Computed values

Q: What does PBE+D3(BJ)+U give for LuCuNI (11-20) in #156 (5.6 Å thick film) (remark: doubtful: it includes the strain energy of another functional's geometry)?
A: The surface energy is 0.98 J/m^2.

Q: What does GGA-PBE give for the (010) face of Ag-Cu-Al compound Ag2CuAl2 in #71 (5.9 Å thick film)?
A: The surface energy is 1.08 J/m^2.

Q: What does GGA-PBE give for the (110) face of Ti-Nb-Ru compound TiNbRu2 in #123 (4.3 Å thick film) (remark: doubtful: it includes the strain energy of another functional's geometry)?
A: The surface energy is 2.13 J/m^2.

Q: What does PBE+D3(BJ) give for hexagonal cadmium(II) selenide (11-20) (6.4 Å thick film)?
A: The surface energy is 0.46 J/m^2.

Task: estimate the SevenNet-0 (machine-learned potential) result for the (10-11) face of Cu-Al compound Cu2Al3 in #166 (4.9 Å thick film).
Answer: surface energy 1.06 J/m^2

Q: What does PBEsol+D3 give for the (11-20) surface of GaAl4P5 in R3m (3.9 Å film) (remark: doubtful: it includes the strain energy of another functional's geometry)?
A: The surface energy is 0.98 J/m^2.

Q: What does PBE+D3 give for the (100) surface of α-CdSO4 in Pmn21 (13.0 Å film) (remark: doubtful: it includes the strain energy of another functional's geometry)?
A: The surface energy is 0.53 J/m^2.

Experiment gives Al (Fm-3m) a mean surface energy of 1.08 J/m² (at the melting point).
Q: What does r2SCAN+D3(BJ) give for aluminium (311) (3.6 Å thick film) (remark: doubtful: it includes the strain energy of another functional's geometry)?
A: The surface energy is 1.37 J/m^2.

Q: What does LDA (VWN) give for epsilon-Au3In (100) (7.1 Å thick film) (remark: doubtful: it includes the strain energy of another functional's geometry)?
A: The surface energy is 1.03 J/m^2.

Q: What does GGA-PBEsol give for magnesium dicarbide (001) in #139 (8.4 Å thick film)?
A: The surface energy is 1.08 J/m^2.

Task: estimate the GGA-PBEsol result for PdNiGeSi (010) in #11 (6.9 Å thick film).
Answer: surface energy 1.63 J/m^2

Q: What does GGA-PBEsol give for the (010) face of InAlN2 (indium aluminum nitride) in #26 (5.8 Å thick film)?
A: The surface energy is 1.52 J/m^2.

Q: What does GGA-PBEsol give for tetragonal barium dioxide (001) in #139 (10.1 Å thick film)?
A: The surface energy is 0.29 J/m^2.

Task: estimate the GGA-PBEsol result for the (001) surface of HfOS in P213 (11.3 Å film).
Answer: surface energy 1.66 J/m^2

Task: estimate the PET-OMAD-S (machine-learned potential) result for vacancy-ordered double perovskite Rb2WCl6 (111) (11.4 Å thick film).
Answer: surface energy 0.08 J/m^2

Q: What does PET-OMat-S (machine-learned potential) give for HfOs2 Laves phase (10-10) (13.5 Å thick film)?
A: The surface energy is 2.60 J/m^2.